Simulation summary

Calculations on an unsupported 6-cation-layer (011) slab cleaved from ferroelectric o-ZrO$_{2}$ (Pca21) (polarization along c, per 38 Å² cell: 3 H$_{2}$O on each side, 1 H⁺ removed from the positive side and added to the negative side) with one-shot HSE06 on r²SCAN+rVV10 orbitals and geometries (remark: not checked against measurements; the bare film is only metastable; some molecules are loosely bound and turn easily; sensitive to the arrangement of H) yield an ionisation energy minus that of the adsorbate-free film (taken from the bulk valence band edge, mean of both sides) of -0.03 eV.
Calculations on SiH2Cl2 adsorbed on Ni/Si-terminated NiSi(111) precovered with 8.6 CO per nm² (1.16 nm² cell) with rev-vdW-DF2 (remark: this method missed its lab check on clean surfaces; the surface itself rearranges) yield an E$_{ad}$ (negative = bound) of -0.39 eV and a change in adsorbate binding energy from the clean surface (positive = weakened, negative = strengthened) of 0.01 eV.